| Formula | Space group | System | Theory | Mean separation of the defect's boron atom from 3 neighbouring carbon atoms [Å] | Total spin moment m_spin [μ_B] |
|---|---|---|---|---|---|
| 4H-SiC | P63mc | B on Si's site next to a vacancy of C, 4H polytype, charge -1, C1 symmetry | r2SCAN | 1.638 | 0 |